With LAK on r2SCAN geometries, we obtain for a Ga atom (neighbours O at 1.84, 1.86, 1.86 and 1.86 Å; nearest metal Ga at 3.08 Å; 4.13 Å from the defect) at an O vacancy holding one H (charge 0; as H on metal; the missing O was bonded to 3 Ga; nearest metals Ga at 1.7 Å, Ga at 1.9 Å, Ga at 2.1 Å, Ga at 2.8 Å and Ga at 3.1 Å) in amorphous Ga2O3 (remark: not checked against measurements; a learned potential made the glass; the isotropic part lacks core polarization; this form is never the stable one in HSE06) a ⁶⁹Ga isotropic hyperfine coupling constant of 223 MHz, a smallest-magnitude principal component of the ⁶⁹Ga HFC tensor of 216 MHz, an intermediate-magnitude principal value of the ⁶⁹Ga hyperfine tensor of 217 MHz and a largest-magnitude principal value of the ⁶⁹Ga hyperfine tensor of 235 MHz.